Computed values

| Formula | Space group | Case | Method | Substitution energy E_sub [eV] |
|---|---|---|---|---|
| monoclinic Ga4Pt2Ca3 | C2/m | Al-for-Pt substitution (AlPt), substituted fraction x = 1/6 | r²SCAN | 1.6 |
| cubic Cu3AsS4 | P-43m | Au-for-As substitution (AuAs), substituted fraction x = 1/4 | PET-OMAD-S (machine-learned potential) | 0.9 |